Simulation summary

formula, symmetry, case, functional, remark, result
NbScSi, Fmmm, +2.25% shear strain between [001] and [010], PET-OMAD-S (machine-learned potential), -, strain-induced change in total energy 1.740 meV atom⁻¹; τ 1.466 GPa
Co4GeSi3, R3, +2.4% shear strain between [0001] and [11-20], rev-vdW-DF2, -, strain-induced change in total energy 1.984 meV atom⁻¹; τ 2.360 GPa
Bi2O6Zn, Pmn21, +2.4% uniaxial strain along [010], PBE, -, strain-induced change in total energy 1.535 meV atom⁻¹; uniaxial stress (tension positive) 1.568 GPa
nitratine (NNaO3), R-3c, +1.5% biaxial strain in the (0001) plane, PBE+D3(BJ), -, strain-induced change in total energy 1.058 meV atom⁻¹; average in-plane stress (tensile positive) 0.893 GPa
MgSiO3, C2/m, -1.5% biaxial strain in the (100) plane, MACE-MPA-0 (machine-learned potential), -, strain-induced change in total energy 4.558 meV atom⁻¹; average in-plane stress (tensile positive) -4.621 GPa
Ba2AlTaO6, P4/mmm, +5.4% shear strain between [100] and [001], PBEsol, -, strain-induced change in total energy 15.05 meV atom⁻¹; τ 6.997 GPa
TiW, Cmmm, +1.2% uniaxial strain along [001], EAM (force field), -, strain-induced change in total energy 1.913 meV atom⁻¹; uniaxial stress (tension positive) 2.999 GPa
Mn3Sn2V3, Pm, -1% uniaxial strain along [010], MACE-MPA-0 (machine-learned potential), -, strain-induced change in total energy 0.702 meV atom⁻¹; uniaxial stress (tension positive) -1.526 GPa
tetragonal Cl6K2Sn, -, "+3.6% biaxial strain in the (001) plane, other dimensions held", PET-OMAD-S (machine-learned potential), -, strain-induced change in total energy 4.722 meV atom⁻¹; average in-plane stress (tensile positive) 0.659 GPa
Ge6Pb2Si3Sn, P31m, "-2.4% biaxial strain in the (0001) plane, other dimensions held", r²SCAN, -, strain-induced change in total energy 14.98 meV atom⁻¹; average in-plane stress (tensile positive) -4.047 GPa
HfO4Zr, P21, +3.6% biaxial strain in the (010) plane, PBEsol, -, strain-induced change in total energy 25.43 meV atom⁻¹; average in-plane stress (tensile positive) 10.51 GPa
MoS2Se2W, P-6m2, -1.5% biaxial strain in the (0001) plane, PBE+D3(BJ), -, strain-induced change in total energy 7.306 meV atom⁻¹; average in-plane stress (tensile positive) -4.128 GPa
CrCuO2, C2/m, +2.4% uniaxial strain along [001], PET-OMat-S (machine-learned potential), doubtful, strain-induced change in total energy 3.387 meV atom⁻¹; uniaxial stress (tension positive) 4.888 GPa
B4CoFe3, Pm, -3% uniaxial strain along [010], PET-OMat-S (machine-learned potential), -, strain-induced change in total energy 6.093 meV atom⁻¹; uniaxial stress (tension positive) -8.173 GPa
FeRuS4, P2/m, +1.5% biaxial strain in the (010) plane, SevenNet-l3i5 (machine-learned potential), -, strain-induced change in total energy 4.677 meV atom⁻¹; average in-plane stress (tensile positive) 3.298 GPa
tetragonal OSn, -, "-3.6% biaxial strain in the (001) plane, other dimensions held", PBE+D3(BJ), doubtful, strain-induced change in total energy 27.63 meV atom⁻¹